Calculated properties

Pt<sub>3</sub>Ru [P4/nmm, No. 129] by DFT (r2SCAN) -> formation enthalpy 0.0 eV atom⁻¹
La6In5Bi [Immm] by DFT (r2SCAN) -> density of states at the Fermi energy including spin-orbit interaction 0.73 per eV per atom
InPd<sub>2</sub>Mg<sub>2</sub>Sc<sub>5</sub> [P4/mbm, No. 127] by DFT (r2SCAN) -> D(E<sub>F</sub>) 0.73 per eV per atom
Sn3AsSe6 [P21/m] by r2SCAN+rVV10 -> volume 26 Å^3/atom
BiPu<sub>3</sub>H<sub>3</sub> [Pm-3n, No. 223] by DFT (r2SCAN) -> formation enthalpy -0.6 eV atom⁻¹
ZnBa<sub>2</sub>As<sub>2</sub> [Cmc2<sub>1</sub>, No. 36] by r2SCAN+rVV10 -> n(As 4p) per atom summed over filled states 4.8, DOS-weighted average of E − E<sub>VBM</sub> over occupied As 4p states -1.74 eV
La2CuZn [P4/mmm] by DFT (r2SCAN) -> mean Bader effective charge Q<sub>B</sub> of La 1.17 e, mean Bader effective charge Q<sub>B</sub> of Cu -1.21 e, mean Bader effective charge Q<sub>B</sub> of Zn -1.13 e
BiK<sub>2</sub>RbCl<sub>6</sub> [R3, No. 146] by hybrid DFT (HSE06) -> calculated minimum direct band gap 5.22 eV, calculated E<sub>g</sub> (with SOC) 4.01 eV, calculated smallest direct gap including spin–orbit coupling (SOC) 4.03 eV
Nb5CuSn3 [P63/mcm] by DFT (r2SCAN) -> ε<sub>2</sub>^inter(3 eV) 15, ε<sub>2</sub>^inter(5 eV) 10
TcPbO<sub>4</sub> [P2<sub>1</sub>/c, No. 14] by DFT (r2SCAN) -> average QTAIM atomic volume of Pb 20.9 Å3, average QTAIM atomic volume of Tc 11.2 Å3, average QTAIM atomic volume of O 14.7 Å3
C<sub>7</sub>H<sub>12</sub>Cl<sub>2</sub>O [P-1, No. 2] by r2SCAN+rVV10 shifted to the HSE06 gap -> direct absorption edge (α = 1 μm⁻¹) 6.14 eV, calculated onset energy in excess of the band gap E<sub>g</sub> 0.65 eV, direct absorption edge (α = 10 μm⁻¹) 7.20 eV, direct optical absorption coefficient α at λ = 589 nm 0.00 per μm, ideal solar cell efficiency for a 0.5 μm thick absorber with direct absorption only 0.0 %
In2TaBr8 [P-1] by r2SCAN+rVV10 -> Ta-projected spin moment magnitude from a calculation with spin-orbit coupling 0.41 Bohr magnetons
NbZr<sub>2</sub>Y<sub>3</sub>N<sub>6</sub> [C2/m, No. 12] by DFT (r2SCAN) -> stiffness matrix element C<sub>44</sub> 165 GPa, stiffness matrix element C<sub>55</sub> 165 GPa, stiffness matrix element C<sub>66</sub> 148 GPa, stiffness matrix element C<sub>15</sub> -20.2 GPa, stiffness matrix element C<sub>25</sub> 19.4 GPa, stiffness matrix element C<sub>35</sub> 1.0 GPa
PtTiBa [P4/nmm, No. 129] by DFT (r2SCAN) -> Drude plasma energy ħΩ_p 3.20 eV, v<sub>F</sub>,rms 2.92 ×10⁵ m/s, bulk resistivity × electron mean free path 14.9 ×10⁻¹⁶ Ω m², smallest intraband plasma frequency 2.51 eV, maximum plasma frequency 3.50 eV, resistivity–mean free path product along the best axis 12.7 ×10⁻¹⁶ Ω m²
Ag<sub>2</sub>Mo<sub>2</sub>O<sub>11</sub>Se<sub>2</sub> [C2/c, No. 15] by DFT (r2SCAN) -> principal component of the electric field gradient at the molybdenum site -7.25 ×10²¹ V/m², asymmetry parameter η of the Mo EFG tensor 0.53, absolute value of the nuclear quadrupole coupling constant of molybdenum 3.86 MHz, highest zero-field quadrupole resonance frequency of the Mo nuclei 1.10 MHz, principal component of the electric field gradient at the selenium site -35.8 ×10²¹ V/m², asymmetry parameter η of the Se EFG tensor 0.12
AlCoFe [P3m1, No. 156] by DFT (r2SCAN) -> density ρ 6.75 g cm⁻³